crystal	symmetry	functional	result
GdBi3O6	P2/c	DFT (r2SCAN)	theoretical least direct gap 1.71 eV
monoclinic Ba2VO3F3	Cm	hybrid DFT (HSE06)	theoretical least direct gap 4.76 eV
monoclinic Na3GaH6	Cc	hybrid DFT (HSE06)	theoretical least direct gap 4.87 eV
Rb2NaSbCl6	Fm-3m	hybrid DFT (HSE06)	theoretical least direct gap 4.09 eV
tetragonal Y2BeB2O7	P-42_1m	hybrid DFT (HSE06)	theoretical least direct gap 7.16 eV; density 4.61 g/cm³; energy above competing phases 22 meV/atom
CaHI	P4/nmm	hybrid DFT (HSE06)	theoretical least direct gap 4.69 eV
monoclinic FeAsO4 (iron(III) arsenate)	P2_1/c	r²SCAN+U	theoretical least direct gap 3.06 eV
tetragonal Yb6Ni3Al7O24	I4_1/a	r²SCAN+U	theoretical least direct gap 0.79 eV